Simulation summary

| Compound | Space group | Case | Functional | Remark | Result |
|---|---|---|---|---|---|
| wurtzite CdS | - | Zr-for-Cd substitution | r²SCAN+rVV10 | the spin is unsure | unpaired electrons (charge +2) 0.0; unpaired electrons (charge +1) 1 |
| monoclinic HfO<sub>2</sub> | P2<sub>1</sub>/c, No. 14 | Y-for-Hf substitution, charge 0, spin 1/2, about C1 symmetry, nucleus: O with 3 Hf at 2.04 to 2.16 Å, 2.74 Å from the atom with the most spin | HSE06 | a lower, rearranged state exists | isotropic ¹⁷O hyperfine coupling a -11.0 MHz; axial ¹⁷O hyperfine coupling b (A∥ = a + 2b) -10.9 MHz; quadrupole coupling eQVzz/h of ¹⁷O -1.39 MHz; field-gradient asymmetry η 0.79; net spin on the atom (in its Voronoi cell) 0.063 electrons; net s spin on the atom (in its PAW sphere) 0.002 electrons |
| clean Cu(110) | - | tetrakis(dimethylamido)hafnium adsorbed on a full inhibitor layer of butanethiol (bound by BuSH → C4H9S* + ½ H2; 5.6 per nm²), less one molecule per cell,, 1.08 nm² cell, gas at 10 Pa | transition-state theory on rev-vdW-DF2//r²SCAN+rVV10 | not checked against measurements; with estimated vibrations | log10 of the equilibrium fractional coverage by the intact molecule, ignoring reactions (250 °C) -9.7 |
| otherwise H-covered Si(001)-2×1 | - | reaction SbH3(g) → SbH2* + H* (dissociative adsorption; SbH2 goes to the Ge atom and H to the Si atom) at the two atoms of one dimer (bare Si and bare Ge), 2.36 nm² cell | ωB97M-V//r²SCAN+rVV10 with a CCSD(T) cluster correction | r2SCAN+rVV10 missed its lab check on barriers | activation barrier (from the adsorbed state) 0.44 eV; transition-state energy (relative to the separated reactants) -0.41 eV; reverse barrier 2.24 eV |
| the gas-phase dissociative electron attachment e⁻ + MnH(CO)3 → Mn(CO)3 + H⁻ | - | - | PBE0-D3(BJ)//ωB97X-D3(BJ) | not checked against measurements; a ground state's spin is unsure | thermochemical threshold energy at 0 K 1.81 eV |
| adsorbed HfCl<sub>4</sub> on the silicon-terminated (210) surface of HfSi (indexed with b < c < a) | - | - | detailed balance with unit sticking on optB88-vdW//rev-vdW-DF2 | the same calculation in rev-vdW-DF2 missed its lab check on binding energies | log10 of the desorption rate constant in s⁻¹ (200 °C) -10.5; log10 of the desorption rate constant in s⁻¹ (300 °C) -5.6; log10 of the desorption rate constant in s⁻¹ (400 °C) -2.3 |
| (2×1) Si(100) with H on every dimer atom, one each | - | etch step H2O2(g) → H2O (near the surface, with no covalent bond to it) + O (on its neighbour Si and a further Si), with the surface's Si-Si parted (the first reaction of H2O2 near the Si-Si back bond of (*Si)2(*SiH)SiH), 1.18 nm² cell | rev-vdW-DF2//r²SCAN+rVV10 | r2SCAN+rVV10 missed its lab check on barriers; another bond may react more easily | activation barrier (from the adsorbed state) 0.57 eV; transition-state energy (relative to the separated reactants) 0.30 eV; reverse barrier 4.97 eV; overall barrier (largest rise from any state to a later one) 0.57 eV |
| third transition state in the aqueous cleavage of the Si-Si bond of Si(OH)-Si under the dimer of a nine-atom cage cut from Si(100) and capped with H (a cluster model of silicon) by OH⁻ | - | 3 further explicit waters, etchant at 1 mol/L, associative path; at this point: H transfer | ωB97M-V/SMD//B3LYP-D4 | - | intrinsic atomic orbital charge on the central Si 1.11 e; intrinsic atomic orbital charge on the leaving Si -0.10 e |
| aqueous cleavage of the Si-H bond of Si(SiH3)(PH2)(OH)-H (a cluster model of silicon with phosphorus) by OH⁻ | - | 3 further explicit waters, etchant at 1 mol/L, an alternative to the lowest path found, associative path | DLPNO-CCSD(T)/CBS//B3LYP-D4 plus ωB97M-V/SMD solvation | this method missed its lab check | Gibbs energy barrier at 25 °C (largest rise from the reactants or any minimum reached first) 73.7 kJ/mol |
| amorphous In-Ga-Zn oxide (In:Ga:Zn = 1:2:1) | - | O atom (bonded to 2 In and 1 Ga; 3.22 Å from the defect) at an O vacancy (charge 0; the missing O was bonded to 3 In; nearest metals In at 1.8 Å, In at 2.0 Å, In at 2.6 Å, Ga at 3.4 Å and Ga at 4.0 Å) | LAK on r²SCAN geometries | such values missed their lab check; a learned potential made the glass; includes a lasting rearrangement of the glass | quadrupole coupling C_Q of ¹⁷O 4.94 MHz |
| OH-containing amorphous SiO<sub>2</sub> (OH/Si molar ratio 1/6, cell composition Si<sub>36</sub>O<sub>75</sub>H<sub>6</sub>) | - | over 5 cells of 117 atoms | r²SCAN+rVV10 | the glass is a bond-switching model | density 2.19 g/cm³ |
| a-In–Ga–Zn–O with cation ratio In:Ga:Zn = 1:3:2 | - | O atom (bonded to 1 In, 2 Ga and 1 Zn at 1.88 to 2.30 Å), defect-free, quenched sample 3 | r²SCAN with semicore states | such values missed their lab check; a learned potential made the glass | quadrupole coupling C_Q of ¹⁷O -1.97 MHz |
| the reaction Al(C2H5)3F* → Al(C2H5)3* + F* on Al-terminated Al3Ti(110) | - | - | RPBE//rev-vdW-DF2 | only an estimate, as no saddle converged; a reactant or product has no intact minimum | activation barrier from the adsorbed reactant 0.68 eV |
| bare α-Al2O3(0001) | - | Si atom (bonded to 3 H and N; one of 2 alike) of intact adsorbed trisilylamine, coverage 0.73 per nm² | HSE06 ΔSCF on r²SCAN+rVV10 geometries | not checked against measurements; at best metastable, as a reacted form is lower | core-level Si 2p3/2 binding-energy shift (relative to Si bonded to 3 H and N in gaseous SiH3(NSi2H6)) -0.81 eV |
| MnP-type NiSi | - | complex of a vacant Ni site and a Sn-for-Ni substitution, in the lowest form on its migration path | PBEsol | a rival form or path lies close; not checked against measurements | relaxation volume 9.1 Å³ |
| reaction HfHF<sub>3</sub>(g) → HfHF<sub>2</sub>(g) + F(g) | - | - | ωB97M-V//ωB97X-D3(BJ) | not checked against measurements | bond dissociation energy at 0 K 7.13 eV |
| RhSi | Pnma, No. 62 | isolated [010] wire in vacuum, 0.75 nm in diameter,, 10 atoms per repeat, as Rh5Si5 | PBEsol on rescaled r²SCAN geometries | not checked against measurements | excess energy over the bulk crystal (0 K) 1.127 eV/atom; excess energy per nominal surface area (0 K) 2.50 J/m² |
| zinc-blende GaAs | - | Ni interstitial, in the growth that favours it most, with chemical potentials relative to the elements of -0.27 eV for Ni | r²SCAN with HSE06 band edges | a lower state may be missing; not checked against measurements | formation energy with Fermi level at valence band top (charge +1) 1.59 eV; formation energy with Fermi level at valence band top (charge 0) 1.90 eV; formation energy with Fermi level in mid gap 1.90 eV |
| a-Ta<sub>2</sub>O<sub>5</sub> (4.7 OH/nm²) | - | etch step *Ta + *OH + HF(g) → *Ta-F + H2O(g) (HF turning OH into H2O), at a site with one Ta that starts bonded to O at 1.88, O at 1.93, O at 1.98, O at 2.01, O at 2.02 and O at 2.14 Å, 1.27 nm² cell | rev-vdW-DF2//r²SCAN+rVV10 | not checked against measurements; a higher saddle may lie on the way; one patch of a glass that a learned potential made; the saddle covers only a later part of the step; the surface is metastable, as it has a lower form | activation barrier (from the adsorbed state) 0.39 eV; transition-state energy (relative to the separated reactants) -0.48 eV |
| gaseous CoOCl2⁻ | - | quintet, anion of: dichlorooxocobalt | ωB97X-D3(BJ) | - | Hirshfeld charge on the Co atom 0.26 e; Hirshfeld charge on the O atom -0.43 e; Hirshfeld charge on each Cl atom -0.42 e; Hirshfeld spin population on the Co atom 2.81; Hirshfeld spin population on the O atom 0.93; Hirshfeld spin population on each Cl atom 0.13 |
| pre-reaction complex of the gas-phase oxidative addition Rh(CH<sub>2</sub>CHCH<sub>2</sub>)(CO) + Si<sub>2</sub>H<sub>6</sub> → Rh(CH<sub>2</sub>CHCH<sub>2</sub>)(SiH<sub>3</sub>)<sub>2</sub>(CO) | - | singlet | r²SCAN-D4//ωB97X-D3(BJ) | not checked against measurements | enthalpy at 298 K relative to the separated reactants -158.9 kJ/mol |
| gaseous SnMeCl | - | name: chloro(methyl)tin | binary-encounter-Bethe (BEB) theory on Hartree-Fock orbitals with an ωB97M-V threshold | not checked against measurements | peak total electron-impact ionization cross section 10.6 Å²; electron energy at the peak of the ionization cross section 62 eV |
| (001)-oriented MgF<sub>2</sub> surface | P4<sub>2</sub>/mnm, No. 136 | rutile-type structure, 18.2 Å slab, relaxed in the 1×1 cell, cut between atomic planes 1.52 Å apart, with Mg and F outermost on both sides, for the F atom 1.61 Å below the outermost atom | r²SCAN | - | outward displacement from the bulk site -0.06 Å; lateral displacement from the bulk site 0.03 Å; Bader charge -0.86 e; shortest F-Mg distance 1.897 Å |
| Ga dangling bond (backed by two As and one O) with added H near the interface of Al2O3 on cation-terminated In0.5Ga0.5As(001) | - | 0.4 Å into the In0.5Ga0.5As from interface 1, the upper cation-terminated (001) face of In0.5Ga0.5As against Al2O3 | HSE06 | one site in one model; shallow levels aren't counted; a lower structure may be missing | stable charge across the gap of In0.5Ga0.5As 0.00 e |